Computed values

C12H12N2O16Yb2 [#2] was studied in r2SCAN+rVV10, where its electron effective mass mn* (density of states) equals 25 mₑ, its 300 K effective density of conduction-band states NC equals 3.2e+21 per cm³, its energy offset of the next same-spin conduction band equals 2.75 eV, its hole effective mass equals 9.5 mₑ, its hole density-of-states effective mass equals 9.1 mₑ and its effective valence band density of states (300 K) equals 6.9e+20 per cm³.
Within r2SCAN+rVV10, Sr3Rh2Pd2Sb4 [P-3m1] is found to have a Sr 4d projected DOS at the Fermi level (states/eV per Sr atom) of 0.26, a Rh 4d projected DOS at the Fermi level (states/eV per Rh atom) of 0.67, a Pd 4d projected DOS at the Fermi level (states/eV per Pd atom) of 0.38, a Sb 5s projected DOS at the Fermi level (states/eV per Sb atom) of 0.029 and a Sb 5p projected DOS at the Fermi level (states/eV per Sb atom) of 0.54.
Cs3Sr2Br5Cl2 [I4/mmm] was studied in r2SCAN+rVV10, where its mean Bader basin volume V_Bader of Cs equals 42.9 Å3, its mean Bader basin volume V_Bader of Sr equals 18.2 Å3, its mean Bader basin volume V_Bader of Br equals 43.8 Å3 and its mean Bader basin volume V_Bader of Cl equals 42.8 Å3.
Within DFT-r2SCAN, Rh4PdAl5 [P4/mmm] is found to have a σ_abs/V for a small spherical nanoparticle in water at λ = 400–700 nm of 23 μm²/μm³ and a σ_abs/V for a small spherical nanoparticle in water at λ = 700–1350 nm of 6.5 μm²/μm³.
GaCa4Si3 [#25] was studied in DFT-r2SCAN, where its closest Si–Si contact distance equals 2.46 Å, its Ga–Si nearest-neighbor distance equals 2.51 Å, its Ca–Ga nearest-neighbor distance equals 3.11 Å and its Ca–Si nearest-neighbor distance equals 3.11 Å.
Within DFT-r2SCAN, RuRh6Pd [P4/mmm] is found to have a volume of 13.8 Å3/atom.
Within r2SCAN+rVV10, TlBa2BiS5 [Cmc21] is found to have a mean Bader basin volume V_Bader of Tl of 22.8 Å3, a mean Bader basin volume V_Bader of Ba of 26.1 Å3, a mean Bader basin volume V_Bader of Bi of 22.3 Å3 and a mean Bader basin volume V_Bader of S of 29.7 Å3.
Ca2GdBiO6 [R3] was studied in DFT-r2SCAN, where its electron effective mass mn* (density of states) equals 0.42 mₑ, its 300 K effective density of conduction-band states NC equals 6.9e+18 per cm³, its energy offset of the next same-spin conduction band equals 2.66 eV, its opposite-spin CB edge relative to the overall CB minimum equals 0.08 eV, its hole effective mass equals 5.2 mₑ and its hole density-of-states effective mass equals 7.4 mₑ.
Within DFT-r2SCAN, Zn2PdNb [#123] is found to have an E_f of -0.31 eV/atom.
ScLaRb2S4 [#10] was studied in r2SCAN+rVV10, where its mean Bader basin volume V_Bader of Rb equals 27.5 Å3, its mean Bader basin volume V_Bader of La equals 20.9 Å3, its mean Bader basin volume V_Bader of Sc equals 10.9 Å3 and its mean Bader basin volume V_Bader of S equals 32.8 Å3.
Within r2SCAN shifted to the HSE06 gap, penroseite (nickel diselenide) is found to have a direct absorption coefficient at 589 nm of 25 per μm and a theoretical maximum power conversion efficiency of a 0.5 μm thick solar cell from direct absorption of 30.0 %.
Within DFT-r2SCAN, AlAu4Mg2Ca [#166] is found to have an ε′(633 nm) of -13 and an absorptive part ε2 of the complex permittivity for 633 nm light of 17.
GaIrNiHf [#216] was studied in DFT-r2SCAN, where its reflectance trough wavelength equals 510 nm and its R at the reflectance dip equals 38 %.
Within r2SCAN+U+rVV10, CrGe2F6 [#15] is found to have a mean Bader basin volume V_Bader of Cr of 12.9 Å3, a mean Bader basin volume V_Bader of Ge of 22.0 Å3 and a mean Bader basin volume V_Bader of F of 14.6 Å3.
Within r2SCAN+rVV10, Ag2ScAlSe4 [Pmn21] is found to have a second-order elastic constant C11 of 65.1 GPa, a second-order elastic constant C12 of 40.5 GPa, a second-order elastic constant C13 of 35.0 GPa, a second-order elastic constant C22 of 62.5 GPa, a second-order elastic constant C23 of 40.2 GPa and a second-order elastic constant C33 of 65.7 GPa.
In the lab, In2Se3 (hexagonal) shows a formation enthalpy of -343 kJ/mol. Within r2SCAN+rVV10, In2Se3 [I41/amd] is found to have an E_f of -0.67 eV/atom.
Within DFT-r2SCAN, SnPd2Ba2 [#15] is found to have a Pd NQCC (absolute value) of 211 MHz, a highest zero-field quadrupole resonance frequency of the Pd nuclei of 63.2 MHz, an EFG tensor eigenvalue Vzz for Sn of 4.23 ×10²¹ V/m² and an asymmetry parameter η of the Sn EFG tensor of 0.67.
Ga3Fe2Mn4 [#164] was studied in DFT-r2SCAN, where its on-site magnetic moment m_Fe equals 2.76 μ_B.
Within r2SCAN+U, lithium vanadium pyrophosphate [#4] is found to have a V NQCC (absolute value) of 9.91 MHz and a highest zero-field quadrupole resonance frequency of the V nuclei of 2.11 MHz.
Y3BiTe [Pnma] was studied in r2SCAN+rVV10, where its ⟨q_Bader⟩(Y) equals 1.26 e, its ⟨q_Bader⟩(Bi) equals -1.96 e and its ⟨q_Bader⟩(Te) equals -1.81 e.
Pt4La2CaGe3 [#115] was studied in DFT-r2SCAN, where its Ca 3d projected DOS at the Fermi level (states/eV per Ca atom) equals 0.24, its La 5d projected DOS at the Fermi level (states/eV per La atom) equals 0.69, its La 4f projected DOS at the Fermi level (states/eV per La atom) equals 0.11, its Pt 5d projected DOS at the Fermi level (states/eV per Pt atom) equals 0.31, its Ge 4s projected DOS at the Fermi level (states/eV per Ge atom) equals 0.046 and its Ge 4p projected DOS at the Fermi level (states/eV per Ge atom) equals 0.51.
CaAu2 [P6/mmm] was studied in DFT-r2SCAN, where its Au 5d PDOS per atom integrated over occupied states equals 9.8 and its centre of gravity of the occupied Au 5d states with respect to the Fermi energy equals -4.48 eV.
YPdAuZn [R3m] was studied in DFT-r2SCAN, where its EFG tensor eigenvalue Vzz for Y equals -4.54 ×10²¹ V/m², its asymmetry parameter η of the Y EFG tensor equals 0.00, its EFG tensor eigenvalue Vzz for Pd equals 8.46 ×10²¹ V/m², its asymmetry parameter η of the Pd EFG tensor equals 0.00, its Pd NQCC (absolute value) equals 135 MHz and its highest zero-field quadrupole resonance frequency of the Pd nuclei equals 40.5 MHz.
Ca2PdAg [P21/m] was studied in DFT-r2SCAN, where its bulk modulus B equals 46 GPa.
Within DFT-r2SCAN, Fe3MnSi8 [#123] is found to have a worst-axis resistivity scaling figure of merit ρ0 × λ of 56.8 ×10⁻¹⁶ Ω m² and a transport spin polarisation of -18 %.
Rb2ZnNp3O12 [C2/m] was studied in r2SCAN+U, where its opposite-spin valence band edge below the VBM equals 0.08 eV and its energy of the other spin channel's band edge above the conduction band minimum equals 0.01 eV.
Bi3O3(AsO4) [R3m] was studied in DFT-r2SCAN (remark: elastically unstable), where its second-order elastic constant C11 equals 60.8 GPa, its second-order elastic constant C12 equals 31.5 GPa, its second-order elastic constant C13 equals 43.9 GPa, its second-order elastic constant C33 equals 193 GPa, its second-order elastic constant C44 equals -31.4 GPa and its second-order elastic constant C14 equals -18.5 GPa.
rhombohedral sodium azide was studied in r2SCAN shifted to the HSE06 gap, where its calculated absorption edge offset above Eg equals 0.72 eV, its direct absorption onset at α = 10 μm⁻¹ equals 6.29 eV, its direct absorption coefficient at 589 nm equals 0.00 per μm and its theoretical maximum power conversion efficiency of a 0.5 μm thick solar cell from direct absorption equals 0.0 %.
ZnPtPd [#63] was studied in DFT-r2SCAN, where its ⟨q_Bader⟩(Pd) equals -0.11 e, its ⟨q_Bader⟩(Pt) equals -0.50 e and its ⟨q_Bader⟩(Zn) equals 0.61 e.
Within DFT-r2SCAN, La2ZnGe3 [Fmmm] is found to have a La 5d projected DOS at the Fermi level (states/eV per La atom) of 0.53, a La 4f projected DOS at the Fermi level (states/eV per La atom) of 0.10, a Zn 3d projected DOS at the Fermi level (states/eV per Zn atom) of 0.011, a Ge 4s projected DOS at the Fermi level (states/eV per Ge atom) of 0.076 and a Ge 4p projected DOS at the Fermi level (states/eV per Ge atom) of 0.17.
LaCa6Sr2 [#187] was studied in DFT-r2SCAN, where its DOS at EF equals 0.67 per eV per atom.
Within r2SCAN+rVV10, ordered Ba0.5Ca0.5As [#187] is found to have a second-order elastic constant C11 of 77.6 GPa, a second-order elastic constant C12 of 33.9 GPa, a second-order elastic constant C13 of 22.9 GPa, a second-order elastic constant C33 of 82.7 GPa and a second-order elastic constant C44 of 29.2 GPa.